Simulation summary

C6H4S4 (P-1), at 4 GPa by HSE06+D3(BJ) (remark: without LO-TO splitting) -> top zone-centre optical mode 3295 1/cm
TbRu2CP (Cmcm) by OFR2 -> net magnetic moment μ 1.2 μB per atom
ilmenite-type magnesium metagermanate (R-3), uniaxial strain ∥ [1-100]: -0.5% by AM05 -> electron effective mass m* 0.33 m_e
Ta2Nb2Ru5Co (P-1) by GGA-PBEsol (remark: doubtful: it relaxed to a cell whose proportions differ from the given one's by over 8%) -> atomic volume 15 A^3/atom
CaAgGa3 (I-4m2) by GGA-PBEsol -> density of states within about 0.2 eV of the Fermi energy 0.344 states/eV per atom, arithmetic mean of the Voigt and Reuss shear moduli 27.51 GPa, VRH-averaged elastic modulus E 72.53 GPa, stiffness matrix element C11 99.05 GPa, stiffness matrix element C12 32.42 GPa, stiffness matrix element C13 58.36 GPa
Mo3Co3Cu (R3m) by SevenNet-0 (machine-learned potential) -> lowest optical phonon frequency at Γ (imaginary shown as negative) 34.77 1/cm
ThSi2-type YSi2 (I41/amd) by r²SCAN -> lattice parameter a 3.977 Å, lattice parameter c 14.55 Å, mass density 4.187 g/cm3, mean nearest-neighbor separation 2.582 Å, shortest center-to-vertex distance in the Si coordination polyhedron 2.345 Å, maximum distance from Si to its first-shell neighbors 2.396 Å; vs measured: a = 4.04, c = 13.42 Å (alpha-ThSi2 type), density = 4.39 g/cm³ (tetragonal, theoretical density)
In3Ga2Sb4As (I-4m2) by MGGAC -> calculated band gap 0.8 eV
ScRhGa (Pnma) by GGA-PBEsol -> atomic volume 17 A^3/atom
NdTe3 (neodymium tritelluride) (Cmcm) by PET-OMat-S (machine-learned potential) (remark: doubtful: it includes the strain energy of another functional's geometry) -> formation energy -1.0 eV per atom
kyanite (Al2SiO5) (P-1), +2% isotropic strain within the (001) plane by DD-r2SCANH (remark: doubtful: a label or description may not fit the structure that was computed) -> calculated band gap 9.4 eV; vs measured: unstrained Al2SiO5 (kyanite, P-1): band gap = 9.4 eV (300 K, normal-incidence specular reflectance)
Mg2SnSi2O8 (C2/m) by r²SCAN -> electron effective mass m* 0.41 m_e
MnAg6Pt2 (Immm), spins alternating (001) planes by r²SCAN -> density of states within about 0.4 eV of the Fermi energy 0.266 states/eV per atom, highest spin moment of any atom 4.217 μB
ordered GaP0.75As0.25 (I-42m) by DFT-LDA -> calculated smallest direct gap 1.384 eV
Hf4Fe4Cu2Rh2AlIn3 (Fmm2), +1% biaxial strain in the (001) plane by HSE12s (remark: doubtful) -> highest spin moment of any atom 2.917 μB
Cu4HgSn (C2/m) by PET-MAD-S 1.6 (machine-learned potential) -> formation energy 0.1 eV per atom